## Li4NH (I41/a)
PET-MAD-S 1.6 (machine-learned potential) results
ΔHf: -0.46 eV/atom

## CdHgS4Zn2 (P3m1)
r2SCAN results
ΔHf: -0.72 eV/atom

## HfN2Zr (P-6m2)
PW91 results
ΔHf: -1.76 eV/atom

## β′-RuTa, started as Cmmm
PBEsol results
ΔHf: -0.28 eV/atom

## Al3B3N4Sb2 (Amm2)
PBE+D3(BJ) results
ΔHf: -0.10 eV/atom

## Pb6SeTe5 (C2/m)
PBE results
ΔHf: -0.43 eV/atom

## Co3Pd (P-6m2)
r2SCAN results
remark: doubtful: it includes the strain energy of another functional's geometry
ΔHf: 0.06 eV/atom

## AlIn5Ni3 (P3m1)
PW91 results
remark: doubtful: it includes the strain energy of another functional's geometry
ΔHf: -0.15 eV/atom

## AlGaNSb (R3m)
rVV10 results
ΔHf: -0.09 eV/atom

## Al2IrNb (I-4m2)
MACE-MPA-0 (machine-learned potential) results
ΔHf: -0.49 eV/atom

## HfO8V2W (Cmmm), spins ferromagnetic
LDA results
ΔHf: -2.89 eV/atom

## Au3Ir3Mn2 (P-4m2)
MACE-MPA-0 (machine-learned potential) results
ΔHf: 0.07 eV/atom

## Hf2N6NbZr3 (P3m1)
PBE results
remark: doubtful: it includes the strain energy of another functional's geometry
ΔHf: -1.58 eV/atom

## Ge6Si5Sn (C2)
r2SCAN results
ΔHf: 0.04 eV/atom

## Hg2SeTe (P-4m2)
PBE results
ΔHf: -0.18 eV/atom

## Pb3CdSe4 (R-3m)
LAK results
remark: doubtful: it includes the strain energy of another functional's geometry
ΔHf: -0.62 eV/atom

## CsSbSe2 (P2/c)
r2SCAN results
remark: doubtful: it includes the strain energy of another functional's geometry
ΔHf: -0.82 eV/atom

## CuGaSe2 (P4/mmm)
PBEsol results
ΔHf: -0.26 eV/atom
lab value: CuGaSe2 (I-42d): formation enthalpy = -316.6 kJ/mol

## HfO8TiZr2 (I-4)
PBE results
ΔHf: -3.35 eV/atom

## AlAsInP (R3m)
PBEsol results
ΔHf: -0.31 eV/atom

## AsBGa2Sb2 (Imm2)
PBE results
ΔHf: 0.10 eV/atom

## O12SeW3 (Pmm2)
PBEsol results
ΔHf: -1.67 eV/atom

## PtTiZn2 (Fm-3m)
MACE-MPA-0 (machine-learned potential) results
ΔHf: -0.49 eV/atom

## Hf2NaO6Sc (Amm2)
MACE-MPA-0+D3(BJ) (machine-learned potential) results
ΔHf: -3.30 eV/atom